{"formula": "CaZnSn", "sg": "F4̄3m, cubic", "xc": "PBEsol", "remark": "without LO-TO splitting", "highest-frequency Γ mode without LO–TO splitting [1/cm]": 207}
{"formula": "CoPd₂", "sg": "C2/m, monoclinic", "xc": "PET-OMat-S (machine-learned potential)", "remark": "without LO-TO splitting", "highest-frequency Γ mode without LO–TO splitting [1/cm]": 246}
{"formula": "AuCuSn₃", "sg": "P1̄, triclinic", "xc": "PBEsol", "remark": "without LO-TO splitting", "highest-frequency Γ mode without LO–TO splitting [1/cm]": 179}
{"formula": "NbRh₄Al₅", "sg": "P4/mmm, tetragonal", "xc": "PBEsol", "remark": "without LO-TO splitting", "highest-frequency Γ mode without LO–TO splitting [1/cm]": 407}
{"formula": "Y₂ZrSb₃", "sg": "I4/mmm, tetragonal", "xc": "PBEsol", "remark": "without LO-TO splitting", "highest-frequency Γ mode without LO–TO splitting [1/cm]": 197}
{"formula": "W2Al", "sg": "P-3m1", "xc": "PBEsol", "remark": "without LO-TO splitting", "highest-frequency Γ mode without LO–TO splitting [1/cm]": 308}
{"formula": "RbScTe2", "sg": "R-3m", "xc": "PBEsol", "remark": "without LO-TO splitting", "highest-frequency Γ mode without LO–TO splitting [1/cm]": 234}
{"formula": "La₆AlSb₂", "sg": "P6̄2m, hexagonal", "xc": "PET-OMAD-S (machine-learned potential)", "remark": "without LO-TO splitting", "highest-frequency Γ mode without LO–TO splitting [1/cm]": 259}